the Bethe-Salpeter equation (on r2SCAN's bands) gives TaInBi2O7 (Imma, no. 74) a binding energy of the lowest singlet exciton by the Bethe-Salpeter equation of 0.224 eV and a separation of the lowest singlet from the first that isn't dark of 224 meV.
r2SCAN predicts that cubic strontium chloride has an energy of formation of -2.85 eV per atom. Experiment gives it a formation enthalpy of -828.85 kJ/mol (alpha, single crystal, 298.15 K, solution calorimetry).
r2SCAN+D4 predicts that the high-temperature germanium diselenide(0 0 1) surface has an ionization potential of 6.05 eV.
Boltzmann equation in r2SCAN+rVV10 predicts that Ag2HgSnTe4 (I-42m) (remark: without scattering by electrons) has a ratio of the best direction's lattice thermal conductivity to the worst's at 300 K by the Boltzmann equation in r2SCAN of 1.03, a lattice thermal conductivity in its worst direction at 300 K by the Boltzmann equation in r2SCAN of 0.70 W/(m K) and a mean lattice thermal conductivity in r2SCAN with dispersion forces at 300 K of 0.713 W/(m K).
r2SCAN gives CdMo2C (P63/mmc, no. 194) a bulk modulus of 171 GPa.
r2SCAN predicts that Co2Ba3O9 (R-3c, no. 167) has a density of 5.94 g/cm³, an energy above competing phases of 111 meV/atom and a cohesive energy of 4.74 eV/atom.
r2SCAN gives Zn2SiS4 (I-42m, no. 121) a lattice thermal conductivity in its best direction at 300 K by the Boltzmann equation in r2SCAN of 16.41 W/(m K) and a rise in the lattice thermal conductivity in r2SCAN at 300 K with one isotope of each element of 4.1 %.
r2SCAN gives the (151) surface of Hf2CuGe4 (Cmcm) a surface energy of 1.48 J/m².
HSE06 predicts that SnIn2Se (I-42d, no. 122) has a free path beyond which half of the heat is carried at 300 K by the Boltzmann equation in HSE06 of 86.9 nm and a share of the heat-carrying phonons' scattering that is by four-phonon collisions at 300 K by the Boltzmann equation in HSE06 of 15.0 %.
r2SCAN+rVV10 predicts that In3SbTe3 (Cm, no. 8) (temperature: 300, grain: 20) has a lattice thermal conductivity in its best direction at 300 K by the Boltzmann equation in r2SCAN of 2.49 W/(m K), a mean lattice thermal conductivity with one isotope of each element at 300 K by the Boltzmann equation in r2SCAN of 1.67 W/(m K), a share of the heat-carrying phonons' scattering that is by four-phonon collisions at 300 K by the Boltzmann equation in r2SCAN of 29.2 %, a free path beyond which half of the heat is carried at 300 K by the Boltzmann equation in r2SCAN of 19.6 nm, a lattice thermal conductivity along a at 300 K by the Boltzmann equation in r2SCAN of 1.23 W/(m K) and a lattice thermal conductivity along b at 300 K by the Boltzmann equation in r2SCAN of 2.49 W/(m K).
Boltzmann equation in r2SCAN+U gives CaCrSi4O10 (P4/ncc) a share of the lattice thermal conductivity that is tunnelling between modes at 300 K by the Boltzmann equation in r2SCAN+U of 41.69 % and a mean width of the phonons, as a share of their frequency, in r2SCAN+U at 300 K of 5.0 %.
r2SCAN gives Mg3SeS2 (P-3m1, no. 164) (temperature: 300) a lattice thermal conductivity along c at 300 K by the Boltzmann equation in r2SCAN of 5.14 W/(m K).
HSEsol predicts that SmNaS2 (R-3m, no. 166) has an electronic permittivity of 4.86, a lowest optical vibration at Γ of 118 cm⁻¹ and a highest vibration at Γ, with the longitudinal shift of 314 cm⁻¹.
G0W0 with spin-orbit coupling gives Zr3SnO8 (P2) a calculated band gap of 5.68 eV.
r2SCAN gives ScPtSn (P-62c) a width of the hyperbolic range of photon energy of 0.00 eV, a chroma C* of 1, a lightness L* of 77, a redness a* of -1, a yellowness b* of 0.0 and a least plasma energy over polarisations of 1.33 eV.
Eliashberg theory (on r2SCAN's linear response, with PBEsol's spin-orbit correction) gives Sc3SbTe2 (P-3m1, no. 164) a Sommerfeld coefficient γ in r2SCAN, with any correction for spin-orbit coupling of 13.46 mJ/(mol K²), a superconducting temperature by anisotropic Eliashberg theory in r2SCAN, with any correction for spin-orbit coupling of 1.2 K, an electron-phonon coupling λ of 0.51, a superconducting temperature by isotropic Eliashberg theory of 1.0 K, a spread of the superconducting gap over the Fermi surface in r2SCAN, with any correction for spin-orbit coupling of 65 % and a London penetration depth without defects in r2SCAN, with any correction for spin-orbit coupling of 56 nm.
r2SCAN gives the RhLaCa2(0 1 0) surface (Cmcm, no. 63) a surface energy of 0.48 J/m².
DD-RSH-CAM with spin-orbit coupling gives BeZnO2 (Pna21, no. 33) a calculated excess of the least direct gap over the band gap by DD-RSH-CAM of 0.00 eV.
HSE06 with spin-orbit coupling where it matters gives tin(II) thiocyanate (P-1, no. 2) a mean electron mass of 1.43 electron masses.
r2SCAN gives Mo2Sr3O9 (R-3c, no. 167) a net moment of 0.00 μB per atom.
r2SCAN+rVV10 gives the MgSb4Se7(10-13) surface (P-3m1, no. 164) a surface energy of 0.43 J/m².
optB86b-vdW predicts that dibarium nitride (R-3m, no. 166) has an energy of formation of -0.60 eV per atom.
phonons at Γ and the response to a field (r2SCAN+rVV10) gives SnCdTl2Te4 (I-42m, no. 121) (temperature: 900, bands: hse06, carriers: holes, doping: 19) a static permittivity, as AMSET was given it of 28.3 and a polar phonon's effective energy of 9 meV.
r2SCAN+rVV10 gives the tin(II) chloride fluoride(0 1 1) surface (Pnma, no. 62) a surface energy of 0.27 J/m².